Simulation summary

With DFT-LDA, we obtain for neutral interstitial Al (Al_i) in RuAl5 (I4/mcm) (24 atoms/cell) a mean density of states in a window of roughly ±0.4 eV centred on EF of 0.406 states/eV per atom.
Calculations on ZrNi2Si2 (I4/mmm) with HSE yield a mean density of states in a window of roughly ±0.4 eV centred on EF of 0.397 states/eV per atom.
With HSE, we obtain for La3Te2S (P-3m1) a mean density of states in a window of roughly ±0.4 eV centred on EF of 0.505 states/eV per atom.
With BEEF-vdW, we obtain for EuAl3B4O12 (R32) a mean density of states in a window of roughly ±0.4 eV centred on EF of 0.430 states/eV per atom, a DOS spin polarization near EF of 77.98 % and a highest spin moment of any atom of 6.075 Bohr magnetons.
With HSE, we obtain for an I substitutional (I_Se) in Se (Pm-3m) (1-in-32 replacement) a mean density of states in a window of roughly ±0.4 eV centred on EF of 0.447 states/eV per atom.
With r2SCAN+SOC, we obtain for the neutral W vacancy (V_W) (next to 4 Nb, 2 Ta and 2 W) in TaNb2W5 (I4/mmm) (32 atoms/cell) a mean density of states in a window of roughly ±0.4 eV centred on EF of 0.605 states/eV per atom.
With GGA-PBEsol, we obtain for the neutral Al vacancy (V_Al) in Pd5Au2Al (I4/mmm) (32 atoms/cell) a mean density of states in a window of roughly ±0.4 eV centred on EF of 0.789 states/eV per atom.
Calculations on a neutral N interstitial in TaNb6MoC4 (P3m1) (48-atom cell) with SG4 yield a mean density of states in a window of roughly ±0.4 eV centred on EF of 0.402 states/eV per atom.
With MVS, we obtain for AuNiBi (F-43m) a mean density of states in a window of roughly ±0.4 eV centred on EF of 0.527 states/eV per atom.
Calculations on Fe replacing Ni (Fe_Ni) in Ir2CoNi (I4/mmm) (1-in-8 replacement) with HISS (remark: doubtful: the cells may be in different spin or electronic states, so their differences needn't come from the stated change) yield a mean density of states in a window of roughly ±0.4 eV centred on EF of 0.431 states/eV per atom, a DOS spin polarization near EF of -27.78 % and a total spin moment per cell of 43.98 Bohr magnetons.
With GGA-PBEsol, we obtain for F replacing O (F_O) (site 2 of 6) in SrLa3Ti4O12 (Pmm2) (1-in-24 replacement) a mean density of states in a window of roughly ±0.4 eV centred on EF of 0.410 states/eV per atom.
Calculations on Pd3S (Cmcm) with vdW-DF-cx yield a mean density of states in a window of roughly ±0.4 eV centred on EF of 0.570 states/eV per atom.
Calculations on Ru3Rh2Co5 (P3m1) with OFR2 yield a mean density of states in a window of roughly ±0.4 eV centred on EF of 1.151 states/eV per atom, a DOS spin polarization near EF of -6.71 % and a highest spin moment of any atom of 1.789 Bohr magnetons.
With GGA-PBEsol, we obtain for a neutral C vacancy (site 5 of 5) in NbSi4C5 (P3m1) (70-atom cell) a mean density of states in a window of roughly ±0.4 eV centred on EF of 0.278 states/eV per atom.
With r²SCAN, we obtain for neutral interstitial Pt (Pt_i) in Mg2Pt6B (P4/mmm) (36 atoms/cell) a mean density of states in a window of roughly ±0.4 eV centred on EF of 0.452 states/eV per atom.
Calculations on Sc replacing Cr (Sc_Cr) in Cr2GaC MAX phase (P6_3/mmc) (1-in-16 replacement) with TM (remark: doubtful) yield a mean density of states in a window of roughly ±0.4 eV centred on EF of 0.665 states/eV per atom, a DOS spin polarization near EF of 18.88 %, a total spin moment per cell of 8.542 Bohr magnetons and a highest spin moment of any atom of 1.855 Bohr magnetons.